Simulation summary

HSE06 + SOC predicts that negative charge carriers (e⁻) in Ag$_{2}$SnF$_{6}$ (space group #136) has a Seebeck coefficient (1e+18 cm⁻³ doping, 300 K) of -407 μV/K, a Seebeck coefficient (1e+19 cm⁻³ doping, 300 K) of -216 μV/K and a Seebeck coefficient (1e+20 cm⁻³ doping, 300 K) of -70 μV/K.
r²SCAN predicts that Bi$_{3}$O$_{5}$ (space group #12) (remark: has imaginary modes) has a largest imaginary phonon frequency of -389 cm-1.
HSE06 + SOC predicts that negative charge carriers (e⁻) in Cu$_{2}$ZnSnSe$_{3}$S (space group #1) has a maximum S²σ/τ at room temperature of 3.7 ×10¹⁰ W/(m K² s), a maximum S²σ/τ at 600 K of 12 ×10¹⁰ W/(m K² s) and a maximum S²σ/τ at 900 K of 22 ×10¹⁰ W/(m K² s).
r²SCAN gives Mg$_{2}$ZnF$_{6}$ (space group #58) (T/K = 600) a κ$_{lat}$ (a axis) of 2.5 W/m·K, a b-axis lattice thermal conductivity of 4.2 W/m·K and a LTC along the c-axis of 3.8 W/m·K.
r2SCAN+U gives Bi3MnO7 (space group Pm) a closest Mn–O contact distance of 1.89 Å and a closest Bi–O contact distance of 2.04 Å.
r²SCAN predicts that pyrite-type platinum diphosphide has a theoretical smallest direct gap of 1.74 eV and a theoretical E$_{g}$^SOC of 1.32 eV.
r2SCAN + SOC gives orthorhombic Sr2Si (space group Pnma) (remark: The undoped crystal's own electrons and holes change the coefficient by 10 μV/K or more up to 10¹⁸ per cm³ at 600 K and up to 10¹⁹ at 900 K, and the second set's often at heavier doping and lower temperature too. Those values, of which some even have their sign reversed, hang on the gap, and on giving electrons and holes the same relaxation time. r2SCAN usually makes a gap too narrow. HSE06 gives these bands a gap of 0.83 eV) an undoped Seebeck coefficient at 600 K of -284 μV/K and an undoped Seebeck coefficient at 900 K of -250 μV/K.
r2SCAN+rVV10 gives BaSrMgAs$_{2}$ (space group #36) (T/K = 300) a frequency at 50% cumulative lattice thermal conductivity of 38 cm-1 and a frequency at 90% cumulative lattice thermal conductivity of 98 cm-1.
r²SCAN predicts that Sc$_{4}$RhGa$_{12}$ (space group #229) has a Drude plasma frequency of 4.0 eV, a v$_{F}$,rms of 0.65 ×10⁶ m/s, a Fermi-level density of states g(E$_{F}$) summed over spin of 0.25 per eV per atom, an electron–phonon coupling constant λ of 0.33, an electron-phonon coupling parameter for transport of 0.33 and a phonon energy at which the cumulative transport electron-phonon coupling reaches half its total of 17 meV.
r2SCAN+U gives B1 manganese monoxide a vibrational free energy at 50 K of 49 meV/atom, a vibrational free energy at 100 K of 48 meV/atom, a vibrational free energy at 200 K of 37 meV/atom, a vibrational free energy at 298 K of 18 meV/atom, a vibrational free energy at 600 K of -82 meV/atom and a vibrational free energy at 1000 K of -272 meV/atom.
r²SCAN gives FeSi-type PdAl (T/K = 300) a median mean free path of heat carriers of 58 nm, a median heat-carrier speed of 2.9 km/s and a median lifetime of heat-carrying phonons of 16 ps.
r²SCAN gives Ag2BeGeS4 (space group I-4) (at 300 K) a third-order anharmonic force in classically sampled thermal configurations as a percent of the harmonic force of 20, a four-phonon percentage of the total scattering rate of heat-carrying phonons of 32 and a percentage of κ$_{lat}$ carried by phonon coherences of 12.